{"compound": "TiPtS4", "space_group": "P2/m", "method": "DFT (PBE)", "remark": "doubtful: it includes the strain energy of another functional's geometry", "E_form [eV/atom]": -0.8}
{"compound": "monoclinic WReTe4", "space_group": "P21/m", "method": "rev-vdW-DF2", "E_form [eV/atom]": 0.0}
{"compound": "SiC", "space_group": "Pmm2", "method": "MS2", "remark": "doubtful: it includes the strain energy of another functional's geometry", "E_form [eV/atom]": 0.9, "measured": "SiC (β, cubic, F-43m): formation enthalpy = -65.3 kJ/mol (298 K)"}
{"compound": "RbNiSbO4", "space_group": "R-3", "method": "PBE+U", "E_form [eV/atom]": -1.7}
{"compound": "hexagonal ReSSe", "space_group": "P63mc", "method": "DFT (LDA)", "remark": "doubtful: it includes the strain energy of another functional's geometry", "E_form [eV/atom]": -0.3}
{"compound": "ZrPtSi", "space_group": "F-43m", "method": "DFT (PBEsol)", "E_form [eV/atom]": -1.1}
{"compound": "trigonal Mg4AsF5", "space_group": "P31m", "method": "DFT (PBEsol)", "remark": "doubtful: the cell's symmetry or starting geometry may have kept it from a lower structure", "E_form [eV/atom]": -2.4}
{"compound": "cubic Lu3Mn6Sb2", "space_group": "Im-3m", "method": "DFT (PBE)", "E_form [eV/atom]": -0.1}
{"compound": "A15 Ti3Hg", "space_group": "Pm-3n", "method": "DFT (PBEsol)", "remark": "doubtful: it includes the strain energy of another functional's geometry", "E_form [eV/atom]": -0.2}
{"compound": "rhombohedral InGaS3", "space_group": "R3c", "method": "revPBE+D3(BJ)", "remark": "doubtful: it includes the strain energy of another functional's geometry", "E_form [eV/atom]": -0.7}
{"compound": "monoclinic Zn3Cd4SeTe6", "space_group": "Cm", "method": "DFT (PBEsol)", "E_form [eV/atom]": -0.4}
{"compound": "orthorhombic AlB3P4", "space_group": "Imm2", "method": "PET-OMAD-S (machine-learned potential)", "remark": "doubtful: it includes the strain energy of another functional's geometry", "E_form [eV/atom]": 0.1}
{"compound": "orthorhombic BaSrPb2O6", "space_group": "Cmmm", "method": "revPBE", "remark": "doubtful: it includes the strain energy of another functional's geometry", "E_form [eV/atom]": -1.5}
{"compound": "NaBiTi2O6", "space_group": "P4mm", "method": "DFT (LDA)", "E_form [eV/atom]": -2.8}
{"compound": "trigonal NbMoSSe3", "space_group": "P3m1", "method": "PBE+D3(BJ)", "E_form [eV/atom]": -0.8}
{"compound": "trigonal GeSi14C", "space_group": "P3m1", "method": "DFT (PBE)", "remark": "doubtful: it includes the strain energy of another functional's geometry", "E_form [eV/atom]": 0.2}
{"compound": "trigonal ScAlP2", "space_group": "P3m1", "method": "DFT (PBE)", "E_form [eV/atom]": -0.8}
{"compound": "ZrSiS4", "space_group": "Cmmm", "method": "DFT (LDA)", "E_form [eV/atom]": -1.1}
{"compound": "Tl5InBi6", "space_group": "I4/mmm", "method": "PET-OMAD-S (machine-learned potential)", "E_form [eV/atom]": 0.0}
{"compound": "tetragonal SiGe", "space_group": "I-4m2", "method": "DFT (PBE)", "E_form [eV/atom]": 0.4}
{"compound": "tetragonal LiAg2SbI6", "space_group": "P4/m", "method": "DFT (PBE)", "E_form [eV/atom]": -0.3}
{"compound": "trigonal Bi4P2Te5Se", "space_group": "P3m1", "method": "DFT (PBE)", "remark": "doubtful: it includes the strain energy of another functional's geometry", "E_form [eV/atom]": 0.0}
{"compound": "tetragonal TiYAl2O6", "space_group": "I-42m", "method": "DFT (PBE)", "remark": "doubtful: it includes the strain energy of another functional's geometry", "E_form [eV/atom]": -2.9}
{"compound": "cubic Rb4CrS4", "space_group": "P-43m", "method": "DFT (LDA)", "remark": "doubtful: it includes the strain energy of another functional's geometry", "E_form [eV/atom]": -1.0}